bare Mo(110), reaction Ru(tmm)(CO)3 → C7H5O3Ru* + H* (by C-H scission; Ru(tmm)(CO)3 = tricarbonyl(trimethylenemethane)ruthenium) at a full inhibitor layer of acetylacetone (enol) (bound by Hacac → C5H7O2* + ½ H2; 3.3 per nm²), 1.54 nm² cell, gas at 10 Pa by transition-state theory on optB88-vdW//r²SCAN+rVV10 (remark: not checked against measurements; assumes that the H is carried off; with estimated vibrations) => log10 of the net rate per site in s⁻¹, ignoring competing reactions (150 °C) -30.7, log10 of the net rate per site in s⁻¹, ignoring competing reactions (250 °C) -25.5, log10 of the net rate per site in s⁻¹, ignoring competing reactions (350 °C) -21.8
Si(100)-(2×1), with one H on each dimer atom, carrying the product of MoO2Br2 → MoOBr2(H)* + O* (with what it took from the surface in brackets), reaction MoHOBr2* + H2 → MoH2Br2(OH)*, 1.18 nm² cell, gas at 10 Pa by transition-state theory on rev-vdW-DF2//r²SCAN+rVV10 (remark: not checked against measurements; a higher saddle may lie on the way; the product can fall back, so it assumes a further step that takes 1 s; with estimated vibrations) => log10 of the net rate per site in s⁻¹, ignoring competing reactions (150 °C) -19.4, log10 of the net rate per site in s⁻¹, ignoring competing reactions (250 °C) -17.9, log10 of the net rate per site in s⁻¹, ignoring competing reactions (350 °C) -16.9, log10 of the net rate per site in s⁻¹, ignoring competing reactions (450 °C) -16.2